DFT results

When a free-standing (001) film of 6 cation layers cut from polar orthorhombic (Pca21) ZrO2 (polar axis c, at +3% biaxial strain, with 1 × (OH⁻ added on the positive face and H⁺ added on the negative face) per 28 Å² cell) is calculated with r2SCAN+rVV10 (remark: not checked against measurements; includes the effect of the field from its faces' net charge), the half the slab's total excess 2D stress along the 5.21 Å lattice vector (tensile positive) is 0.98 N/m, the surface excess stress per side of the slab, at right angles to the 5.21 Å cell axis (negative if compressive) is 0.07 N/m and the excess shear stress per face along the 5.21 Å cell edge (absolute value) is 2.31 N/m.